First-principles data

In3Al2P5 (I-4m2, No. 119), +2% biaxial strain in the (001) plane by DFT-r2SCAN → volume 24.0 Å³ per atom
GaAl3N2P2 (P3m1, No. 156), +1.5% biaxial strain in the (0001) plane by WC → volume 15.7 Å³ per atom
TiCrC2 (R3m) by MGGAC → computed band gap 0.00 eV
RhSbO4 (Cmmm) by PET-OMat-S (machine-learned potential) → volume 11.5 Å³ per atom
NaAlH2 (Cmcm) by DFT (LDA) (remark: doubtful: it includes the strain energy of another functional's geometry) → formation energy -0.15 eV per atom
In4AlAs5 (I-4m2) by PET-OMAD-S (machine-learned potential) → bulk modulus 55 GPa
TiIrPtAu (Pmmm, No. 47) by DFT-HSE06 → lowest optical phonon at the zone centre (negative if imaginary) 63.98 cm⁻¹
Cs2TeCl4I2 (I4/mmm, No. 139), at 3 GPa by DFT-PBEsol → volume 30.8 Å³ per atom